Calculated properties

Within GGA-PBE, monoclinic Sn4Cu9Ag3 in Pm (+4.5% strain along [001], no Poisson relaxation) is found to have a mean nearest-neighbour (NN) spacing of 2.700 Å, a shortest center-to-vertex distance in the Sn coordination polyhedron of 2.718 Å and a distance from tin to the furthest atom in its first coordination sphere of 3.196 Å. A sheet of VS2 (on the lattice of SnS2) was studied in GGA-PBE, where its mean nearest-neighbour (NN) spacing equals 2.461 Å, its distance between the outermost atomic planes equals 2.454 Å and its mean bond length between the V site and its 6 nearest neighbours equals 2.461 Å.